| compound | symmetry | case | method | magnetic moment [μB per atom] |
|---|---|---|---|---|
| HfRuVSi2 | I-4m2 | - | PBEsol+SOC | 0.13 |
| NiPd4 | No. 71 | in the Rh4Ni lattice | mBEEF | 0.48 |